DFT results

## DyTaN<sub>2</sub>(10-12) (P6<sub>3</sub>/mmc, no. 194)
DFT (r2SCAN) results
specific surface energy: 1.92 J m⁻²

## GdCo<sub>2</sub>(3 1 1) (Fd-3m, no. 227)
DFT (r2SCAN) results
specific surface energy: 1.45 J m⁻²

## Ag<sub>2</sub>HgGeS<sub>4</sub>(1 0 3) (I-4, no. 82)
r2SCAN+rVV10 results
remark: perhaps lowered by a distortion
specific surface energy: 0.47 J m⁻²

## ordered Sn<sub>0.25</sub>Ge<sub>0.25</sub>Si<sub>0.5</sub>(3 2 0) (Pna2<sub>1</sub>, no. 33)
DFT (r2SCAN) results
specific surface energy: 1.11 J m⁻²

## LiAgTe6 (P1), (1-12) surface
r2SCAN+rVV10 results
specific surface energy: 0.37 J m⁻²

## CaPtSi(2 1 1) (P2<sub>1</sub>3, no. 198)
DFT (r2SCAN) results
specific surface energy: 1.26 J m⁻²

## Rh3Ge2Sb (P6/mmm), (20-21) surface
r2SCAN+rVV10 results
remark: perhaps lowered by a distortion
specific surface energy: 1.32 J m⁻²

## Pd<sub>2</sub>Pt<sub>8</sub>As<sub>3</sub>Se<sub>5</sub>(1 0 1) (P1, no. 1)
DFT (r2SCAN) results
specific surface energy: 0.90 J m⁻²

## CuS<sub>2</sub>(1 0 0) (Pa-3, no. 205)
DFT (r2SCAN) results
specific surface energy: 0.28 J m⁻²

## ScGe<sub>3</sub>(1 5 1) (Cmcm, no. 63)
DFT (r2SCAN) results
specific surface energy: 1.06 J m⁻²

## CsGaSBr<sub>2</sub>(1 -2 0) (P-1, no. 2)
DFT (r2SCAN) results
specific surface energy: 0.08 J m⁻²

## La<sub>2</sub>O<sub>2</sub>(O<sub>2</sub>) (C2/m, no. 12), (0 0 1) face
DFT (r2SCAN) results
specific surface energy: 0.83 J m⁻²

## La<sub>9</sub>Ce<sub>3</sub>N<sub>13</sub>(31-42) (R3, no. 146)
DFT (r2SCAN) results
remark: may be polar
specific surface energy: 0.71 J m⁻²

## CuPdAl<sub>2</sub>O<sub>4</sub>(10-17) (R-3m, no. 166)
DFT (r2SCAN) results
specific surface energy: 1.46 J m⁻²

## Ti<sub>4</sub>N<sub>3</sub>(0 0 1) (C2/m, no. 12)
DFT (r2SCAN) results
specific surface energy: 2.32 J m⁻²

## Li<sub>10</sub>Au<sub>3</sub>Zn<sub>4</sub>GaAl<sub>2</sub>As<sub>10</sub>(1 5 0) (C222, no. 21)
DFT (r2SCAN) results
specific surface energy: 0.51 J m⁻²

## TiNb<sub>2</sub>C<sub>3</sub>(0 0 1) (I4/mmm, no. 139)
DFT (r2SCAN) results
specific surface energy: 1.32 J m⁻²

## SnSi2O6 (C2/c), (100) surface
DFT (r2SCAN) results
specific surface energy: 1.05 J m⁻²

## AcPb3 (Pm-3m), (110) surface
DFT (r2SCAN) results
specific surface energy: 0.57 J m⁻²

## AgGaSi<sub>2</sub>P<sub>4</sub>(1 0 2) (I-42m, no. 121)
r2SCAN+rVV10 results
specific surface energy: 0.87 J m⁻²

## C15 LuCo<sub>2</sub>(1 1 1)
DFT (r2SCAN) results
specific surface energy: 1.75 J m⁻²

## BaIn4Se7 (Pc), (010) surface
DFT (r2SCAN) results
specific surface energy: 0.39 J m⁻²

## CrNbO<sub>4</sub>(1 1 1) (Pbcn, no. 60)
r2SCAN+U results
specific surface energy: 1.31 J m⁻²

## Fe<sub>2</sub>HfGe(3 1 1) (Fm-3m, no. 225), treated as non-magnetic
r2SCAN+rVV10 results
specific surface energy: 3.12 J m⁻²